Simulation summary

transition-state theory on optB88-vdW//r2SCAN+rVV10 run on amorphous SiO2 with 4.1 OH/nm², full inhibitor layer of imidazole (bound by imidazole → imidazole*), 1.45 nm² cell, 4.8 molecules per nm² (remark: r2SCAN+rVV10 missed its lab check on layers' densities and losses; one patch of a glass that a learned potential made; the slab has a lower form; this layer may not form) finished: base-10 logarithm of the rate constant for desorption of the intact molecule in s⁻¹ at 150 °C = 7.2, base-10 logarithm of the rate constant for desorption of the intact molecule in s⁻¹ at 250 °C = 9.1, base-10 logarithm of the rate constant for desorption of the intact molecule in s⁻¹ at 350 °C = 10.4, base-10 logarithm of the rate constant for desorption of the intact molecule in s⁻¹ at 450 °C = 11.2
transition-state theory on rev-vdW-DF2//r2SCAN+rVV10 run on bare ruthenium(0001), isopropoxodimethylaluminium adsorbed on a full inhibitor layer of butanethiol (bound by BuSH → C4H9S* + ½ H2; 5.7 per nm²), less one molecule per cell,, 1.57 nm² cell (remark: not checked against measurements; with estimated vibrations) finished: base-10 logarithm of the rate constant for desorption of the intact molecule in s⁻¹ at 150 °C = 12.9